| compound | space group | system | method | remark | result |
|---|---|---|---|---|---|
| ScOBr | - | Ti on the Sc site in a sheet, 1/8 substitution | HSEsol | - | calculated largest eigenvalue gap in the neighborhood of the Fermi level 2.667 eV; calculated occupied-unoccupied gap 2.667 eV; net μ_spin per cell 1 μ_B; maximum local spin moment 0.758 μ_B |
| AlCl3 | R-3 | neutral Li interstitial, supercell of 32 atoms | rVV10 | doubtful: the moment doesn't fit the electron count, so bands are partly filled on this k-mesh | calculated largest eigenvalue gap in the neighborhood of the Fermi level 4.891 eV; calculated occupied-unoccupied gap 0.000 eV |